DFT results

1. Tl-Bi compound TlBi2 (P6/mmm, hexagonal): GGA-PBE density of states within about 0.2 eV of the Fermi level 0.499 states/eV per atom
2. B5 N2 Sb3 (Imm2, orthorhombic): GGA-PBE density of states within about 0.2 eV of the Fermi level 0.108 states/eV per atom
3. Li-Ru-Pb compound LiRuPb2 (Fm-3m, cubic): GGA-PBEsol density of states within about 0.2 eV of the Fermi level 0.508 states/eV per atom, mean Fermi velocity 5.059 10⁵ m/s, Drude plasma energy (mean over directions) 4.714 eV, resistivity times mean free path, ρλ (mean over directions) 13.94 10⁻¹⁶ Ω m², shear modulus (Hill average) 17.55 GPa, Young's modulus (Hill average) 49.45 GPa
4. TaS2, sheet: PW91+SOC density of states within about 0.2 eV of the Fermi level 0.510 states/eV per atom
5. LiY3Pd2Zn2 (R-3m): WC density of states within about 0.2 eV of the Fermi level 1.052 states/eV per atom
6. vanadium tin sulfide (VSnS4) (P2/m, monoclinic), +3% biaxial strain in the (100) plane, other dimensions held: PBE+D3(BJ) density of states within about 0.2 eV of the Fermi level 0.509 states/eV per atom, spin polarisation near the Fermi level 60.15 %, largest spin moment on one atom 0.849 μB, energy relative to the unstrained cell 17.03 meV/atom, mean in-plane stress, positive in tension 4.549 GPa
7. Co-Ni-Al compound Co2Ni2Al3 (R-3m, rhombohedral): PW91 density of states within about 0.2 eV of the Fermi level 1.068 states/eV per atom, spin polarisation near the Fermi level -46.22 %, largest spin moment on one atom 1.236 μB
8. Ti-Ta-W compound Ti2TaW3 (P3m1, trigonal), +1.6% biaxial strain in the (0001) plane: TPSS density of states within about 0.2 eV of the Fermi level 1.100 states/eV per atom
9. Ti-V-Mn compound TiVMn (Imma, orthorhombic), on the lattice of ZrVMn: LDA (VWN) density of states within about 0.2 eV of the Fermi level 0.707 states/eV per atom
10. body-centered cubic Na: BLYP density of states within about 0.2 eV of the Fermi level 0.421 states/eV per atom, mean Fermi velocity 11.75 10⁵ m/s, shear modulus (Hill average) 3.81 GPa, Young's modulus (Hill average) 10.02 GPa, elastic constant C11 11.31 GPa, elastic constant C12 7.87 GPa; vs observed: shear modulus 2.52 GPa (bcc), Young's modulus 6.8 GPa (bcc, 298 K), C11 7.3 GPa (cubic, single crystal, 298 K, adiabatic), C12 6.2 GPa (bcc, 298 K)
11. B1 C2 Nb1 (P3m1, trigonal): r²SCAN density of states within about 0.2 eV of the Fermi level 0.459 states/eV per atom
12. IrRuSi2 (Pmn21), on the lattice of IrNiSi2: LDA density of states within about 0.2 eV of the Fermi level 0.710 states/eV per atom
13. Ti2NbN2 (R3m): LDA density of states within about 0.2 eV of the Fermi level 0.419 states/eV per atom
14. SnGe3 (P63mc), +1.5% uniaxial strain along [0001]: SCAN density of states within about 0.2 eV of the Fermi level 0.050 states/eV per atom
15. SrN2 (I4/mmm): GGA-PBE density of states within about 0.2 eV of the Fermi level 0.523 states/eV per atom, mean Fermi velocity 4.997 10⁵ m/s
16. Mo1 Re1 S2 Se2 (Cm, monoclinic), -0.8% biaxial strain in the (100) plane: GGA-PBE density of states within about 0.2 eV of the Fermi level 0.404 states/eV per atom
17. zirconium tin selenide (ZrSnSe4), 2D form: GGA-PBEsol density of states within about 0.2 eV of the Fermi level 0.199 states/eV per atom
18. B5 C1 Mg3 (Amm2, orthorhombic), +1.2% biaxial strain in the (010) plane: vdW-DF-cx density of states within about 0.2 eV of the Fermi level 0.157 states/eV per atom
19. L12 TiPd3: WC (remark: doubtful) density of states within about 0.2 eV of the Fermi level 0.325 states/eV per atom
20. Au-In compound Au2In (P6_3/mmc, hexagonal): PW91 density of states within about 0.2 eV of the Fermi level 0.242 states/eV per atom
21. C1 N1 Ta1 Zr1 (P3m1, trigonal), -1.2% uniaxial strain along [1-100]: WC density of states within about 0.2 eV of the Fermi level 0.705 states/eV per atom, mean Fermi velocity 3.002 10⁵ m/s
22. S1 Se3 Zn4 (Pm-3m, cubic): GGA-PBE density of states within about 0.2 eV of the Fermi level 0.258 states/eV per atom
23. Ge2 Pd3 Pt1 Si2 (Pm, monoclinic): GGA-PBEsol density of states within about 0.2 eV of the Fermi level 0.259 states/eV per atom
24. ruthenium boride (RuB4) (Pnnm, orthorhombic), -2.4% uniaxial strain along [100]: GGA-PBEsol (remark: doubtful) density of states within about 0.2 eV of the Fermi level 0.200 states/eV per atom
25. titanium nitride (TiN): GGA-PBEsol density of states within about 0.2 eV of the Fermi level 0.401 states/eV per atom, mean Fermi velocity 7.365 10⁵ m/s, shear modulus (Hill average) 201.7 GPa, Young's modulus (Hill average) 494.9 GPa, elastic constant C11 644.0 GPa, elastic constant C12 131.1 GPa; vs observed: shear modulus 192 GPa (cubic), Young's modulus 343 GPa, C11 625 GPa (cubic), C12 165 GPa (cubic)
26. tetragonal WSi2 (I4/mmm), -0.8% biaxial strain in the (001) plane: r²SCAN density of states within about 0.2 eV of the Fermi level 0.072 states/eV per atom
27. C1 N1 Ti2 (R-3m, rhombohedral), +4.5% uniaxial strain along [1-100]: revTPSS density of states within about 0.2 eV of the Fermi level 0.338 states/eV per atom, mean Fermi velocity 5.885 10⁵ m/s
28. Ni-Al compound Ni3Al5 (P4/mmm, tetragonal): GGA-PBEsol (remark: doubtful: the k-mesh, or the interpolation on it, may be too coarse) density of states within about 0.2 eV of the Fermi level 0.277 states/eV per atom
29. B4 C4 Ca1 Ti1 (P4/m, tetragonal), -2% biaxial strain in the (001) plane: GGA-PBEsol density of states within about 0.2 eV of the Fermi level 0.134 states/eV per atom, energy relative to the unstrained cell 19.73 meV/atom, mean in-plane stress, positive in tension -17.59 GPa
30. TaNbS8 (P422): GGA-PBEsol density of states within about 0.2 eV of the Fermi level 0.246 states/eV per atom
31. Ti (P6/mmm), +1% biaxial strain in the (10-10) plane: GGA-PBE density of states within about 0.2 eV of the Fermi level 0.981 states/eV per atom, energy relative to the unstrained cell 2.498 meV/atom, mean in-plane stress, positive in tension 2.230 GPa
32. tungsten rhenium selenide (WReSe4), 2D form: LDA density of states within about 0.2 eV of the Fermi level 0.374 states/eV per atom